Calculated properties

Calculations on Os incorporated on the Hf sublattice (Os_Hf) in monoclinic HfO2 (net magnetization 1 μB (q = -3), 0 μB (q = -4), metastable geometry for q = -3) with HSE06 (remark: one charge is never the lowest (negative U); the host also self-traps holes; such energies were too low in their lab check) yield a vertical emission energy if radiative (hole capture at charge -4) of 3.37 eV and a vertical photoionization energy (hole release from charge -3) of 5.25 eV.

With rev-vdW-DF2, we obtain for the band of the symmetric N-C stretch of CH3 bonded to N (mixed with the rock of CH3 bonded to N; one mode per cell) at the reacting site after the step O-H* + SiMe3(NMe2) → O-SiMe2(NMe2)* + CH4 on amorphous SiO2 with 4.1 OH per nm² (1.5 nm² cell) (remark: such values missed their lab check in r2SCAN+rVV10; one small patch, and a learned potential made the glass; the product may have lower forms) a harmonic wavenumber of 912 cm-1.